First-principles data

cubic Ba2MnMoO6 (space group No. 225), N incorporated on the O sublattice (N_O), 4.17% N substitution | PBEsol (remark: doubtful: the moment doesn't fit the electron count, so bands are partly filled on this k-mesh) | net spin magnetization integrated over the cell 15.43 μB | largest on-site spin moment 3.731 μB
Sb4AsTe4Br, neutral Te vacancy (site 2 of 4) in a sheet, 20-atom cell | PBEsol (remark: doubtful) | net spin magnetization integrated over the cell 0.217 μB | largest on-site spin moment 0.049 μB
monoclinic NaOH (space group No. 11), neutral H self-interstitial (H_i), 24 atoms/cell | r2SCAN (remark: doubtful: the moment doesn't fit the electron count, so bands are partly filled on this k-mesh) | net spin magnetization integrated over the cell 0.816 μB | largest on-site spin moment 0.087 μB
Y2O3 (space group R-3c), neutral Li interstitial, 30-atom cell | r2SCAN | net spin magnetization integrated over the cell 1 μB | largest on-site spin moment 0.078 μB
rhombohedral Y2Sc5N7 (space group No. 166), neutral Sc-site vacancy (V_Sc) (site 3 of 3), 42 atoms/cell | PBEsol (remark: doubtful: the moment doesn't fit the electron count, so bands are partly filled on this k-mesh) | net spin magnetization integrated over the cell 1.73 μB | largest on-site spin moment 0.163 μB
trigonal In2Ga2STe3 (space group No. 156), Zn incorporated on the In sublattice (Zn_In) (next to 1 In and 3 Te), sublattice concentration 1/8 | r2SCAN+D3(BJ) (remark: doubtful: the moment doesn't fit the electron count, so bands are partly filled on this k-mesh) | net spin magnetization integrated over the cell 0.757 μB | largest on-site spin moment 0.054 μB
KLiTa2O6 (space group R3), neutral Ta vacancy (site 1 of 2), 30-atom cell | PW91 | net spin magnetization integrated over the cell 5 μB | largest on-site spin moment 1.099 μB
rhombohedral ScIn2AlO6 (space group No. 146), Zn incorporated on the In sublattice (Zn_In) (site 2 of 2), 12.5% Zn substitution | PBEsol (remark: doubtful) | net spin magnetization integrated over the cell 0.941 μB
Hf2ZrS2Se4, Nb incorporated on the Hf sublattice (Nb_Hf) (next to 1 S and 5 Se) in a sheet, sublattice concentration 1/6 | PBE (remark: doubtful) | net spin magnetization integrated over the cell 1 μB | largest on-site spin moment 0.376 μB
monoclinic Zn2SeTe (space group No. 6), neutral Zn-site vacancy (V_Zn) (site 1 of 6), 24 atoms/cell | LDA (remark: doubtful: the moment doesn't fit the electron count, so bands are partly filled on this k-mesh) | net spin magnetization integrated over the cell 0.651 μB | largest on-site spin moment 0.156 μB
CrSiTe3, neutral Cr-on-Si antisite in a sheet, 30-atom cell | LDA | net spin magnetization integrated over the cell 20 μB | largest on-site spin moment 3.079 μB
Cd3Hg3Se2STe3 (space group Cm), neutral Te-on-Hg antisite (site 2 of 2), 36-atom cell | PBEsol (remark: doubtful) | net spin magnetization integrated over the cell 0.248 μB | largest on-site spin moment 0.050 μB
rhombohedral InGaZnO4 (space group No. 160), neutral Ga-site vacancy (V_Ga), 28 atoms/cell | LDA | net spin magnetization integrated over the cell 3 μB | largest on-site spin moment 0.371 μB
trigonal Sn5SiGe6 (space group No. 156), neutral Ge-site vacancy (V_Ge) (site 4 of 6), 36 atoms/cell | PBE | net spin magnetization integrated over the cell 0.001 μB | largest on-site spin moment 0.000 μB
orthorhombic PbGeO4 (space group No. 31), neutral Pb-site vacancy (V_Pb), 24 atoms/cell | PBE | net spin magnetization integrated over the cell 4 μB | largest on-site spin moment 0.726 μB
AlBN2 (space group Pmc21), Cd substituting for Al, 1 in 8 | r2SCAN+rVV10 | net spin magnetization integrated over the cell 1 μB | largest on-site spin moment 0.189 μB
monoclinic PdSeO4 (space group No. 15), Ag incorporated on the Pd sublattice (Ag_Pd), 25% Ag substitution | rSCAN | net spin magnetization integrated over the cell 1 μB | largest on-site spin moment 0.432 μB
In3AlP3Sb (space group R3m), neutral Al vacancy, 32-atom cell | r2SCAN (remark: doubtful: the moment doesn't fit the electron count, so bands are partly filled on this k-mesh) | net spin magnetization integrated over the cell 1.46 μB | largest on-site spin moment 0.282 μB
gamma-LiAlO2, N incorporated on the O sublattice (N_O), 12.5% N substitution | PBE | net spin magnetization integrated over the cell 1 μB | largest on-site spin moment 0.555 μB
monoclinic GeSi3 (space group No. 8), neutral Si-site vacancy (V_Si) (site 1 of 9), 36 atoms/cell | PBE (remark: doubtful) | net spin magnetization integrated over the cell 0.445 μB | largest on-site spin moment 0.102 μB
NaLi3C4 (space group Pmm2), P substituting for C (3-fold site), 1 in 16 | PBEsol+D3 | net spin magnetization integrated over the cell 1 μB | largest on-site spin moment 0.152 μB
tetragonal Hf2GeSiO8 (space group No. 82), N incorporated on the O sublattice (N_O) (next to 1 Ge), 6.25% N substitution | PBEsol | net spin magnetization integrated over the cell 1 μB | largest on-site spin moment 0.737 μB
trigonal GaAlN2 (space group No. 156), neutral Al self-interstitial (Al_i), (0001)-oriented, in-plane biaxial strain of +1.6%, supercell size 32 atoms | PBEsol (remark: doubtful) | net spin magnetization integrated over the cell 0.055 μB | largest on-site spin moment 0.007 μB
orthorhombic MgTe (space group No. 36), Bi incorporated on the Te sublattice (Bi_Te), +1.5% biaxial strain in the (10-10) plane, 1/16 doping | PBE | net spin magnetization integrated over the cell 0.997 μB | largest on-site spin moment 0.294 μB
hexagonal W3MoSe8 (space group No. 187), neutral W-site vacancy (V_W) (site 2 of 2), 36 atoms/cell | PBE (remark: doubtful) | net spin magnetization integrated over the cell 0.455 μB | largest on-site spin moment 0.073 μB
hexagonal WMoS2Te2 (space group No. 187), neutral S-site vacancy (V_S), 24 atoms/cell | LDA (remark: doubtful: the moment doesn't fit the electron count, so bands are partly filled on this k-mesh) | net spin magnetization integrated over the cell 0.560 μB | largest on-site spin moment 0.152 μB
rutile-type SiO2, neutral F interstitial (F_i), 24 atoms/cell | PBEsol | net spin magnetization integrated over the cell 1 μB | largest on-site spin moment 0.485 μB
orthorhombic Cu2InGaO4 (space group No. 51), neutral Cu-site vacancy (V_Cu) (site 2 of 2), 32 atoms/cell | PBEsol | net spin magnetization integrated over the cell 1 μB | largest on-site spin moment 0.138 μB
monoclinic HfTi2VO8 (space group No. 6), neutral Ti-site vacancy (v_Ti) (site 1 of 2), 24 atoms/cell | PBEsol (remark: doubtful: the moment doesn't fit the electron count, so bands are partly filled on this k-mesh) | net spin magnetization integrated over the cell 1.523 μB | largest on-site spin moment 0.481 μB
ice VIII (H2O) (space group No. 141), N incorporated on the O sublattice (N_O), 6.25% N substitution | PBE+D3 | net spin magnetization integrated over the cell 1 μB | largest on-site spin moment 0.249 μB
monoclinic Hf2TiVO8 (space group No. 6), neutral O-site vacancy (v_O) (site 6 of 8), 24 atoms/cell | r2SCAN | net spin magnetization integrated over the cell 2 μB | largest on-site spin moment 0.740 μB
trigonal Al2AsSb (space group No. 156), neutral Sb-on-Al antisite (Sb_Al) (next to 1 As and 3 Sb), 36 atoms/cell | HSE06 | net spin magnetization integrated over the cell 0.000 μB | largest on-site spin moment 0.000 μB